A C atom (in a molecule with no bond to the surface; bonded to 3 F and C; one of 2 alike) of intact adsorbed hexafluoroacetylacetone (enol) on am-SiO2 with a surface concentration of 4.1 Si-CH3 moieties per nm² (adsorbate coverage of 0.69 per nm²) was studied in PBEsol ΔSCF on r²SCAN+rVV10 geometries (remark: not checked against measurements; one small patch, and a learned potential made the glass; at best metastable, as a reacted form is lower), where its core-level C 1s binding-energy shift (relative to C bonded to 3 F and C in gaseous Hhfac, a mean over 2 such atoms) equals -1.39 eV. Within PBEsol ΔSCF on r²SCAN+rVV10 geometries, a C atom (bonded to 3 H and C) of intact adsorbed EtCOOH on surface-hydroxylated m-ZrO2(-111) (4.5 OH_br/nm²) (adsorbate coverage of 0.75 per nm²) (remark: not checked against measurements; at best metastable, as a reacted form is lower; a bond of the surface opens) is found to have a core-level C 1s binding-energy shift (relative to C bonded to 3 H and C in gaseous EtCOOH) of -1.07 eV. Within r²SCAN ΔSCF on r²SCAN+rVV10 geometries, a C atom (in C4H10AlO; bonded to H, O and 2 C) of the adsorbed product of the step Si-H* + AlMe2(OiPr) → Si-AlMe(OiPr)* + CH4 on Si0.5Ge0.5(100)-(2×1), with one H on each dimer atom (coverage 0.82 per nm²) (remark: not checked against measurements; one random arrangement of the alloy; the product may have lower forms) is found to have a core-level C 1s binding-energy shift (relative to C bonded to H, O and 2 C in gaseous AlMe2(OiPr)) of -1.04 eV, an initial-state part of the C 1s shift (relative to C bonded to H, O and 2 C in gaseous AlMe2(OiPr)) of 0.29 eV and a final-state (screening) part of the C 1s shift (relative to C bonded to H, O and 2 C in gaseous AlMe2(OiPr)) of -1.33 eV. A C atom (in C4H12NSi; bonded to 3 H and Si; one of 2 alike) of reacted SiMe3(NMe2) (split into C4H12NSi (on Ir and O) and CH3 (on O)) on Ir(111) with one fcc-bound O atom per four top-layer Ir atoms (2×2 periodicity) (adsorbate coverage of 0.98 per nm²) was studied in RPBE ΔSCF on r²SCAN+rVV10 geometries (remark: not checked against measurements; other products may be lower; the hole is probably overscreened in this small cell), where its core-level C 1s binding-energy shift (relative to C bonded to 3 H and Si in gaseous SiMe3(NMe2), after adding the adsorbate-free surface's work function) equals 0.08 eV. A C atom (bonded to 3 H and B; C-B 1.62 Å) of intact adsorbed BMe3 on pristine α-Al2O3(0001) (adsorbate coverage of 0.73 per nm²) was studied in PBEsol ΔSCF on r²SCAN+rVV10 geometries (remark: not checked against measurements), where its core-level C 1s binding-energy shift (relative to C bonded to 3 H and B in gaseous BMe3) equals -1.40 eV. A C atom (in C5HF6O2; bonded to 3 F and C; one of 2 alike) of reacted hexafluoroacetylacetone (enol) (split into C5HF6O2 (on Sn) and H (on O)) on bare r-SnO2(110) (rutile phase) (adsorbate coverage of 0.78 per nm²) was studied in HSE06 ΔSCF on r²SCAN+rVV10 geometries (remark: not checked against measurements; other products may be lower), where its core-level C 1s binding-energy shift (relative to C bonded to 3 F and C in gaseous Hhfac, a mean over 2 such atoms) equals -0.83 eV. Within r²SCAN ΔSCF, Ti(Si)–O(i) in 4H-silicon carbide (P6_3mc) (4H polytype, charge -2, on the Si site with 4 C at 1.88 to 1.89 Å, atom: C with 3 Si at 1.82 to 1.90 Å and 1 Ti at 2.06 Å, 2.1 Å from the defect) (remark: such values missed their lab check) is found to have a core-level C 1s binding-energy shift (relative to the same site in the perfect crystal) of -1.69 eV, a core-level C 1s binding-energy shift (relative to the mean over C's sites in the perfect crystal) of -1.72 eV, an initial-state part of the C 1s shift (relative to the same site in the perfect crystal) of -1.53 eV and a final-state (screening) part of the C 1s shift (relative to the same site in the perfect crystal) of -0.16 eV. Within PBEsol ΔSCF on r²SCAN+rVV10 geometries, a C atom (in C2H5O; bonded to 2 H, O and C) of reacted EtOH (split into C2H5O (on Hf) and H (on O)) on clean amorphous HfO2 (adsorbate coverage of 0.84 per nm²) (remark: not checked against measurements; one small patch, and a learned potential made the glass; other products may be lower) is found to have a core-level C 1s binding-energy shift (relative to C bonded to 2 H, O and C in gaseous EtOH) of -0.74 eV. Within PBEsol ΔSCF on r²SCAN+rVV10 geometries, a C atom (in C6H7; bonded to H and 2 C; one of 4 alike) of reacted Pt(MeCp)Me3 (split into C8H13Pt (on Si) and CH3 (on Si)) on bare Si(100) p(2×2) surface with tilted dimers (adsorbate coverage of 0.85 per nm²) (remark: not checked against measurements; other products may be lower; less sure, as electrons probably drifted into a level that the hole pulls down) is found to have a core-level C 1s binding-energy shift (relative to C bonded to H, 2 C and Pt in gaseous Pt(MeCp)Me3, a mean over 4 such atoms) of -0.89 eV. A C atom (in C5H7O2; bonded to O and 2 C; one of 2 alike) of reacted acetylacetone (enol) (split into C5H7O2 (on Zn) and H (on O)) on pristine wurtzite ZnO(10-10) (adsorbate coverage of 0.75 per nm²) was studied in HSE06 ΔSCF on r²SCAN+rVV10 geometries (remark: not checked against measurements; other products may be lower; less sure, as electrons probably drifted into a level that the hole pulls down), where its core-level C 1s binding-energy shift (relative to C bonded to O and 2 C in gaseous Hacac, C-O 1.25 Å, C-C 1.43 to 1.50 Å) equals -0.75 eV. Within PBEsol ΔSCF on r²SCAN+rVV10 geometries, a C atom (in C11H19O2; bonded to 3 H and C; one of 6 alike) of reacted 2,2,6,6-tetramethyl-3,5-heptanedione (enol) (split into C11H19O2 (on Cu) and H (on O)) on clean (111)-oriented Cu2O surface (adsorbate coverage of 0.81 per nm²) (remark: not checked against measurements; another termination may be more stable; the surface is metastable, as it has a lower form; includes a rearrangement of the slab; other products may be lower) is found to have a core-level C 1s binding-energy shift (relative to C bonded to 3 H and C in gaseous Hthd, a mean over 6 such atoms) of -0.72 eV. A C atom (bonded to 3 H and N; C-N 1.47 Å; one of 3 alike) of intact adsorbed Hf(NEtMe)4 on Ru(0001) with a quarter monolayer of atomic oxygen adsorbed at hcp hollows in a (2×2) arrangement (adsorbate coverage of 0.57 per nm²) was studied in PBEsol ΔSCF on r²SCAN+rVV10 geometries (remark: not checked against measurements), where its core-level C 1s binding-energy shift (relative to C bonded to 3 H and N in gaseous Hf(NEtMe)4, a mean over 4 such atoms, after adding the adsorbate-free surface's work function) equals -0.40 eV. Within PBEsol ΔSCF on r²SCAN geometries, C(As)–H(i) in zinc-blende aluminum arsenide (charge 0, atom: C with 1 H at 1.13 Å and 3 Al at 2.02 Å, part of the defect) (remark: such values missed their lab check; one k-point can split like atoms by about 0.3 eV) is found to have a core-level C 1s binding-energy shift (relative to C on As's site at charge -1) of 0.59 eV. A C atom (bonded to 4 Si at 1.86 to 1.92 Å; 2.4 Å from the defect's centre; 3.3 Å into the 4H-SiC from the interface at the C face (000-1) of 4H-SiC) at interstitial H (charge -1; 2.1 Å into the 4H-SiC from the interface at the C face (000-1) of 4H-SiC) in a stack of nitrided SiO2 on the polar faces of 4H-SiC was studied in r²SCAN ΔSCF on HSE06 geometries (remark: atoms' shifts narrowly missed their lab check; one small model of the interface), where its core-level C 1s binding-energy shift (relative to the same atom without the defect) equals -0.71 eV. Within PBEsol ΔSCF on r²SCAN+rVV10 geometries, a C atom (in CH3; bonded to 3 H, and to Al of the surface) of reacted AlMe2(OiPr) (split into C4H10AlO (on Al and N) and CH3 (on Al)) on clean (10-10)-oriented AlN surface (adsorbate coverage of 0.59 per nm²) (remark: not checked against measurements; other products may be lower) is found to have a core-level C 1s binding-energy shift (relative to C bonded to 3 H and Al in gaseous AlMe2(OiPr)) of -1.84 eV. A C atom (in C3NiO3; bonded to O and Ni) of the adsorbed product of the step Ni(CO)4 → Ni(CO)3* + CO* on bare Pt(111) (coverage 0.94 per nm²) was studied in PBEsol ΔSCF on r²SCAN+rVV10 geometries (remark: not checked against measurements; the program warned about the relaxation's electronic state; the product may have lower forms), where its core-level C 1s binding-energy shift (relative to C bonded to O and Ni in gaseous Ni(CO)4, after adding the adsorbate-free surface's work function) equals -2.11 eV. A C atom (bonded to 3 H and O) of intact adsorbed MeOH on fluorinated anatase TiO2(101), with 5.2 terminal F and 5.2 bridging F per nm² (coverage 0.86 per nm²) was studied in r²SCAN ΔSCF on r²SCAN+rVV10 geometries (remark: not checked against measurements), where its core-level C 1s binding-energy shift (relative to C bonded to 3 H and O in gaseous MeOH) equals 0.45 eV, its initial-state part of the C 1s shift (relative to C bonded to 3 H and O in gaseous MeOH) equals 1.94 eV and its final-state (screening) part of the C 1s shift (relative to C bonded to 3 H and O in gaseous MeOH) equals -1.49 eV. A C atom (bonded to 3 H and C) of intact adsorbed EtOH on clean Ta(110) surface (adsorbate coverage of 0.81 per nm²) was studied in RPBE ΔSCF on r²SCAN+rVV10 geometries (remark: not checked against measurements; at best metastable, as a reacted form is lower), where its core-level C 1s binding-energy shift (relative to C bonded to 3 H and C in gaseous EtOH, after adding the adsorbate-free surface's work function) equals -0.49 eV. A C atom (bonded to 3 H and C; 2.0 Å above the adsorbate-free surface's top heavy atom; one of 7 alike) of intact adsorbed Ti(OiPr)4 on clean β-Si3N4(0001) surface (adsorbate coverage of 0.67 per nm²) was studied in r²SCAN ΔSCF on r²SCAN+rVV10 geometries (remark: not checked against measurements; the surface is metastable, as it has a lower form), where its core-level C 1s binding-energy shift (relative to C bonded to 3 H and C in gaseous Ti(OiPr)4) equals 0.37 eV, its initial-state part of the C 1s shift (relative to C bonded to 3 H and C in gaseous Ti(OiPr)4) equals 1.68 eV and its final-state (screening) part of the C 1s shift (relative to C bonded to 3 H and C in gaseous Ti(OiPr)4) equals -1.31 eV. Within PBEsol ΔSCF on r²SCAN+rVV10 geometries, a C atom (in C10H10Co2O4; bonded to O and Co, and to 3 Rh of the surface) of reacted dicobalt hexacarbonyl tert-butylacetylene (split into C10H10Co2O4 (on Rh) and 2 × CO (on Rh)) on bare Rh(111) (coverage 1.01 per nm²) (remark: not checked against measurements; other products may be lower) is found to have a core-level C 1s binding-energy shift (relative to C bonded to O and Co in gaseous CCTBA, a mean over 6 such atoms, after adding the adsorbate-free surface's work function) of -2.29 eV. A C atom (in C4H12N2Si; bonded to 3 H and N; C-N 1.50 Å) of reacted SiH(NMe2)3 (split into C4H12N2Si (on Ga and O), H (on Ga) and C2H6N (on Ga)) on bare β-Ga2O3(010) (coverage 0.73 per nm²) was studied in r²SCAN ΔSCF on r²SCAN+rVV10 geometries (remark: not checked against measurements; the surface is metastable, as it has a lower form; other products may be lower), where its core-level C 1s binding-energy shift (relative to C bonded to 3 H and N in gaseous SiH(NMe2)3) equals 0.70 eV, its initial-state part of the C 1s shift (relative to C bonded to 3 H and N in gaseous SiH(NMe2)3) equals 1.86 eV and its final-state (screening) part of the C 1s shift (relative to C bonded to 3 H and N in gaseous SiH(NMe2)3) equals -1.16 eV. A C atom (in C11H19O2; bonded to O and 2 C; one of 2 alike) of reacted 2,2,6,6-tetramethyl-3,5-heptanedione (enol) (split into C11H19O2 (on Mo) and H (on O)) on Mo(110), with half a layer of O in threefold hollows (2×1) (coverage 0.55 per nm²) was studied in r²SCAN ΔSCF on r²SCAN+rVV10 geometries (remark: not checked against measurements; other products may be lower), where its core-level C 1s binding-energy shift (relative to C bonded to O and 2 C in gaseous Hthd, a mean over 2 such atoms, after adding the adsorbate-free surface's work function) equals -1.63 eV, its initial-state part of the C 1s shift (relative to C bonded to O and 2 C in gaseous Hthd, a mean over 2 such atoms, after adding the adsorbate-free surface's work function) equals 1.83 eV and its final-state (screening) part of the C 1s shift (relative to C bonded to O and 2 C in gaseous Hthd, a mean over 2 such atoms, after adding the adsorbate-free surface's work function) equals -3.46 eV. Within RPBE ΔSCF on r²SCAN+rVV10 geometries, a C atom (in CH3; bonded to 3 H, and to Si of the surface) of reacted Pt(MeCp)Me3 (split into C2H6Pt (on Ni and Si), C6H7 (on Ni and Si) and CH3 (on Si)) on NiSi(010) (clean surface, Pnma indexing, b = shortest axis) (adsorbate coverage of 0.89 per nm²) (remark: not checked against measurements; the thin slab distorts; the surface is metastable, as it has a lower form; other products may be lower) is found to have a core-level C 1s binding-energy shift (relative to C bonded to 3 H and Pt in gaseous Pt(MeCp)Me3, after adding the adsorbate-free surface's work function) of -1.09 eV. A C atom (bonded to 3 H and C; one of 4 alike) of intact adsorbed Hf(NEtMe)4 on bare TiSi2 (001) substrate (C54 phase) (adsorbate coverage of 0.64 per nm²) was studied in RPBE ΔSCF on r²SCAN+rVV10 geometries (remark: not checked against measurements; the thin slab distorts; the surface is metastable, as it has a lower form; the hole is probably overscreened in this small cell), where its core-level C 1s binding-energy shift (relative to C bonded to 3 H and C in gaseous Hf(NEtMe)4, after adding the adsorbate-free surface's work function) equals -0.86 eV. A C atom (in C2H5Al; bonded to 3 H and C) of the adsorbed product of the step O-H* + O-AlEt2* → (O)2AlEt* + C2H6 (earlier: AlEt3 monomer binds at O-H and loses Et as C2H6) on amorphous Ta2O5 with a surface OH density of 4.7 nm⁻² (adsorbate coverage of 0.79 per nm²) was studied in HSE06 ΔSCF on r²SCAN+rVV10 geometries (remark: not checked against measurements; one small patch, and a learned potential made the glass; the surface is metastable, as it has a lower form; the product may have lower forms), where its core-level C 1s binding-energy shift (relative to C bonded to 3 H and C in gaseous AlEt3) equals -1.25 eV.